First-principles data

Task: estimate the r2SCAN result for one additional F atom incorporated in an amorphous Ru₈₀P₂₀ matrix (single model, ground-state site, Ru neighbours (2.13, 2.17, 2.20, 2.48, 2.71 Å)) (remark: a learned potential made the glass).
Answer: vibrational frequency of F in the fixed host (lowest of three modes) 218 cm⁻¹, vibrational frequency of F in the fixed host (middle of three modes) 294 cm⁻¹ and vibrational frequency of F in the fixed host (highest of three modes) 351 cm⁻¹

Q: What does r2SCAN + T-matrix and Boltzmann transport give for interstitial P in zinc-blende GaAs in F-43m (charge -1, no free-carrier scattering, 1e20 defects/cm³) (remark: this method missed its lab check on dopants that give free carriers; the defect's scattering is probably a little low)?
A: The reduction of the lattice thermal conductivity at 300 K is 56 % and the added thermal resistivity at 300 K is 30 m K/kW.

Task: estimate the PBE0-D3(BJ)//ωB97X-D3(BJ) result for the gas-phase oxygen transfer Ir(Me-amd)(CO) + N2O → IrO(Me-amd)(CO) + N2 (Me-amd: N,N'-dimethylacetamidinate) (remark: the same calculation in ωB97M-V missed its lab check on transition metals' reaction enthalpies; strong spin-orbit coupling is left out).
Answer: reaction enthalpy at 298 K -197.8 kJ/mol

Q: What does r2SCAN give for cleavage on the (100) plane of NiSi2 in Fm-3m (fluorite-type structure, cut between atomic planes 1.35 Å apart, with Si outermost on one side and Ni on the other)?
A: The density of broken bonds is 41.4 per nm² and the longitudinal elastic stiffness along the plane's normal is 205 GPa.

Task: estimate the HSE06 ΔSCF on r2SCAN geometries result for a pair made of a vacancy on the oxygen sublattice and lithium replacing magnesium in B1 MgO (charge +1, atom: O with 5 Mg at 2.03 to 2.13 Å and 1 Li at 2.15 Å, 2.1 Å from the defect) (remark: such values missed their lab check).
Answer: core-level O 1s binding-energy shift (relative to the perfect crystal) 0.09 eV

Q: What does ωB97M-V/SMD//B3LYP-D4 give for the aqueous cleavage of the Si-H bond of Si(SiH3)2(OH)-H (a cluster model of silicon) by OH⁻ (3 further explicit waters, etchant at 1 mol/L, associative path) (remark: this method missed its lab check; rough, as its top isn't a saddle)?
A: The gas-phase electronic part of the Gibbs energy barrier at 25 °C is 66.7 kJ/mol, the continuum solvation part of the Gibbs energy barrier at 25 °C is -12.9 kJ/mol, the zero-point part of the Gibbs energy barrier at 25 °C is -11.0 kJ/mol, the thermal enthalpy part of the Gibbs energy barrier at 25 °C is -4.7 kJ/mol and the entropic (-TΔS) part of the Gibbs energy barrier at 25 °C is 12.0 kJ/mol.

Q: What does r2SCAN with semicore states give for an O atom (bonded to 2 In and 2 Ga at 1.93 to 2.39 Å) in amorphous multicomponent oxide with In, Ga and Zn cations in a mole ratio of 2:3:1 (undefected host, quenched structure no. 3) (remark: such values missed their lab check; a learned potential made the glass)?
A: The quadrupole coupling C_Q of ¹⁷O is 2.18 MHz.

Task: estimate the HSE06 at r2SCAN's lattice result for a pair made of nitrogen replacing selenium and aluminum replacing zinc in sphalerite ZnSe (0 charge state, C_3v configuration).
Answer: bond length Al-N (at the defect, 64-site cell, one k-point) 1.850 Å